{"compound": "Gd3MnGaS7", "space_group": "P63", "system": "at 600 K", "method": "r2SCAN meta-GGA", "frequency below which phonons contribute 50% of κL [cm⁻¹]": 34, "frequency below which phonons contribute 90% of κL [cm⁻¹]": 76}
{"compound": "MgIn4SnSe8", "space_group": "R3m", "method": "r²SCAN+rVV10", "remark": "without LO-TO splitting", "ω_max(Γ) [cm⁻¹]": 262}